Simulation summary

| crystal | symmetry | case | functional | remark | overall reaction energy per removed atom [eV] |
|---|---|---|---|---|---|
| bulk solid phase of AlF₃ | R-3c | etch reaction AlF3(s) + 2 H2O(g) → AlF(OH)2(g) + 2 HF(g) | RPBE//r2SCAN+rVV10 | only r2SCAN+rVV10 has a lab check's verdict | 2.76 |
| F-covered monoclinic HfO₂(-111), 18.3 F atoms/nm² | - | reaction Hf* + 4 F* + 2 PMe3(g) → Hf vacancy + HfF4(PMe3)2(g) at a top Hf atom (originally bonded to 6 F; already out on the surface, 6.3 Å from its lattice site), rebuilt surface geometry, in-plane cell area 1.31 nm² | RPBE//r2SCAN+rVV10 | not checked against measurements; the surface has many rebuilt forms, and lower ones may exist; the surface is metastable, as it has a lower form | 0.15 |
| GaF₃ in amorphous form | - | reaction Ga* + 3 F* + HCOOH(g) → Ga vacancy + GaF2(HCOO)(g) + HF(g) at a top Ga atom (originally bonded to 5 F), cell area 1.39 nm² | HSE06-D3(BJ)//r2SCAN+rVV10 | r2SCAN+rVV10 missed its lab check on which materials etch; one site of one small amorphous model | 2.35 |